DFT results

Task: estimate the LDA result for the (041) surface of HoCoNi2B2 (Cmmm) (no spin).
Answer: electron work function 4.2 eV

Task: estimate the r²SCAN result for tetragonal C2PaY (I4_1/amd).
Answer: net magnetic moment μ 0.0 μ_B/atom

Q: What does r2SCAN+rVV10 with HSE06 band edges give for R3m InGaZnO4(11-20) on F-43m BeSe(110)?
A: The valence band offset (InGaZnO4 relative to BeSe) is -2.48 eV and the conduction band offset (InGaZnO4 relative to BeSe) is -2.83 eV.

Q: What does r2SCAN+rVV10 with HSE06 band edges give for I4/mmm In(110) on I-42d MgSiAs2(101), fit 2 (remark: this method failed a lab check: a barrier's change between two metals on one substrate)?
A: The electron injection barrier is 0.833 eV and the hole injection barrier is 0.924 eV.